| Crystal | Case | Functional | Remark | Average BEC of Nb along a [e] | bb component of the Born effective charge tensor averaged over Nb sites [e] | Average Born effective charge of Nb along the c axis [e] | Average BEC of O along a [e] | bb component of the Born effective charge tensor averaged over O sites [e] | Average Born effective charge of O along the c axis [e] |
|---|---|---|---|---|---|---|---|---|---|
| perovskite (SrHfO₃)_8 containing 1 Hf-site Nb and 1 O-site N | stress-free P1 cell, most stable ordering found, pseudocubic frame with a ≤ b ≤ c | PBEsol on r²SCAN+rVV10 geometries | not checked against measurements | 6.30 | 6.32 | 6.52 | -2.83 | -2.84 | -2.71 |